tetragonal SrAuIn<sub>6</sub> intermetallic (P4/mmm, no. 123) by r²SCAN -> spectral extent of optical hyperbolicity 0.00 eV, mean imaginary part of the interband dielectric function from 800 to 2500 nm 35